Computed values

Q: What does r²SCAN give for rhombohedral HfNi$_{3}$ [R-3m]?
A: The optical dielectric constant (real part, 633 nm) is 10 and the imaginary part of the dielectric function at 633 nm is 34.

Q: What does r²SCAN give for orthorhombic Ca$_{3}$Zn$_{8}$Al$_{3}$ [Immm]?
A: The optical dielectric constant (real part, 633 nm) is -13 and the imaginary part of the dielectric function at 633 nm is 24.

Task: estimate the r²SCAN result for orthorhombic Mg$_{2}$In [Pmmn].
Answer: optical dielectric constant (real part, 633 nm) -34 and imaginary part of the dielectric function at 633 nm 33

Task: estimate the r²SCAN result for rhombohedral CaMgAu$_{4}$Zn$_{2}$ [R-3m].
Answer: optical dielectric constant (real part, 633 nm) -19 and imaginary part of the dielectric function at 633 nm 11

Q: What does r²SCAN give for monoclinic Mg$_{8}$AuZn$_{2}$ [C2/m]?
A: The optical dielectric constant (real part, 633 nm) is -28 and the imaginary part of the dielectric function at 633 nm is 21.

Q: What does r²SCAN give for monoclinic SrY$_{4}$S$_{5}$ [C2/m]?
A: The optical dielectric constant (real part, 633 nm) is -5.8 and the imaginary part of the dielectric function at 633 nm is 2.3.

Q: What does r²SCAN give for rock-salt ThC [Fm-3m]?
A: The optical dielectric constant (real part, 633 nm) is 0.13 and the imaginary part of the dielectric function at 633 nm is 12.

Q: What does r²SCAN give for TiNb12Al3 [Pmmm]?
A: The optical dielectric constant (real part, 633 nm) is -5.4 and the imaginary part of the dielectric function at 633 nm is 28.

Q: What does r²SCAN give for cubic HoS [Fm-3m]?
A: The optical dielectric constant (real part, 633 nm) is -8.8 and the imaginary part of the dielectric function at 633 nm is 1.8.

Q: What does r²SCAN give for tetragonal Pt$_{5}$AgSi [P4/mmm]?
A: The optical dielectric constant (real part, 633 nm) is -9.5 and the imaginary part of the dielectric function at 633 nm is 23.

Task: estimate the r²SCAN result for monoclinic Pd$_{4}$Au$_{3}$Sn$_{2}$ [C2/m].
Answer: optical dielectric constant (real part, 633 nm) -6.3 and imaginary part of the dielectric function at 633 nm 11

Q: What does r²SCAN give for trigonal BaCaAu$_{2}$Ga$_{2}$ [P-3m1]?
A: The optical dielectric constant (real part, 633 nm) is -4.0 and the imaginary part of the dielectric function at 633 nm is 18.

Q: What does r²SCAN give for orthorhombic Y$_{3}$Mg$_{9}$Ag$_{2}$ [Immm]?
A: The optical dielectric constant (real part, 633 nm) is -6.6 and the imaginary part of the dielectric function at 633 nm is 10.

Task: estimate the r²SCAN result for rhombohedral SrMgPdCu [R3m].
Answer: optical dielectric constant (real part, 633 nm) -7.3 and imaginary part of the dielectric function at 633 nm 5.1

Q: What does r²SCAN give for monoclinic Co$_{2}$SiP [P2$_{1}$/c]?
A: The optical dielectric constant (real part, 633 nm) is 9.6 and the imaginary part of the dielectric function at 633 nm is 23.

Q: What does r²SCAN give for monoclinic LaPdAu$_{3}$ [P2$_{1}$/m]?
A: The optical dielectric constant (real part, 633 nm) is 0.53 and the imaginary part of the dielectric function at 633 nm is 14.

Task: estimate the r²SCAN result for Ca2Au2In [P4/mbm].
Answer: optical dielectric constant (real part, 633 nm) -7.9 and imaginary part of the dielectric function at 633 nm 14

Q: What does r²SCAN+rVV10 give for Ti3CTe3 [P21/m]?
A: The optical dielectric constant (real part, 633 nm) is 5.1 and the imaginary part of the dielectric function at 633 nm is 14.

Q: What does r²SCAN give for rhombohedral NiPt [R-3m]?
A: The optical dielectric constant (real part, 633 nm) is -18 and the imaginary part of the dielectric function at 633 nm is 25.

Task: estimate the r²SCAN result for tetragonal ScPd$_{3}$In$_{2}$ [P4/mmm].
Answer: optical dielectric constant (real part, 633 nm) -3.9 and imaginary part of the dielectric function at 633 nm 13

Q: What does r²SCAN give for Ba2RhIrIn4 [Amm2]?
A: The optical dielectric constant (real part, 633 nm) is -3.3 and the imaginary part of the dielectric function at 633 nm is 14.

Q: What does r²SCAN give for orthorhombic ScCoIr [Imma]?
A: The optical dielectric constant (real part, 633 nm) is -3.9 and the imaginary part of the dielectric function at 633 nm is 29.

Task: estimate the r²SCAN result for tetragonal SrPt$_{2}$Al$_{2}$ [P4/nmm].
Answer: optical dielectric constant (real part, 633 nm) -12 and imaginary part of the dielectric function at 633 nm 15

Q: What does r²SCAN give for hexagonal CaMg$_{3}$Ni$_{2}$ [P6/mmm]?
A: The optical dielectric constant (real part, 633 nm) is -5.6 and the imaginary part of the dielectric function at 633 nm is 15.